Computed values

Crystal, Symmetry, Case, Theory, Remark, Phonon resistivity ρ_ph perpendicular to c at room temperature [μΩ-cm], e-ph resistivity at room temperature (I ∥ c) [μΩ-cm], λ, Electronic MFP λ_e (T = 300 K) [nm], experiment
ZrIrRhIn, I-4m2, -, r2SCAN, -, 63.37, 4.145, 0.190, 16.97, -
zirconium titanium molybdenum germanide (ZrTi2MoGe2), P4mm, -, r2SCAN, -, 21.50, 62.01, 0.329, 5.260, -
IrAl, P3m1, -, r2SCAN, -, 16.53, 37.93, 0.512, 5.158, -
intermetallic CuRh2Pt, I4/mmm, using the IrRh2Pt cell parameters, r2SCAN, -, 12.96, 34.55, 0.277, 7.476, -
intermetallic Ti4TaIr3, I4/mmm, -, r2SCAN, -, 28.49, 39.56, 0.222, 9.945, -
palladium germanide (Pd2Ge), P4/nmm, -, PBEsol, -, 27.68, 43.85, 0.289, 12.50, -
RuIr, P3m1, -, r2SCAN, -, 7.368, 13.40, 0.545, 6.153, -
HfNbCGa, P6_3mc, -, r2SCAN, -, 24.30, 22.25, 0.275, 9.521, -
intermetallic MgZrRuAg, P4mm, using the MgZrRuRh cell parameters, PBEsol, -, 22.56, 21.78, 0.364, 6.292, -
intermetallic PdAg3, P6_3/mmc, -, r2SCAN, -, 2.111, 1.896, 0.098, 53.38, -
scandium titanium palladium nitride (ScTi2PdN), I4/mcm, -, r2SCAN, doubtful, 69.70, 55.20, 0.225, 5.679, -
intermetallic Cu2NiSn, P4/mmm, -, r2SCAN, -, 7.939, 10.52, 0.328, 9.583, -
hafnium vanadium carbide (HfV2C2), R-3m, -, r2SCAN, -, 19.98, 24.99, 0.235, 9.744, -
tantalum titanium germanide (TaTiGe), P-62m, using the ZrTiGe cell parameters, PBEsol, doubtful, 173.2, 259.6, 0.525, 1.709, -
intermetallic Ti4WZn3, P4/mmm, -, r2SCAN, -, 29.96, 82.89, 0.298, 5.087, -
intermetallic ZrZn2, P-62m, -, PBEsol, doubtful, 95.12, 61.21, 0.237, 6.292, -
scandium zinc aluminum germanide (Sc3ZnAl3Ge2), P-62m, -, r2SCAN, -, 39.60, 48.95, 0.388, 5.008, -
RhCu2Al, P4mm, -, r2SCAN, -, 7.942, 16.95, 0.230, 15.27, -
SrPt6B2, P6/mmm, -, r2SCAN, -, 9.258, 7.110, 0.193, 19.72, -
Ti4IrAg, P4/mmm, -, r2SCAN, -, 22.31, 43.38, 0.263, 7.333, -
titanium nitride (TiN), R3m, -, PBEsol, doubtful, 31.24, 55.90, 0.175, 10.67, "TiN (face-centred cubic, Fm-3m): resistivity 25 μΩ cm (298 K); TiN (rock-salt, Fm-3m): resistivity 25 μΩ cm"
intermetallic Ir2Ag, I4/mmm, -, r2SCAN, -, 10.26, 14.77, 0.261, 10.69, -
MgLaPd2Ge2, P-3m1, -, r2SCAN, -, 43.38, 79.73, 1.337, 3.062, -
GaTa4SiN2, P-6m2, -, r2SCAN, doubtful, 66.51, 299.0, 1.205, 1.826, -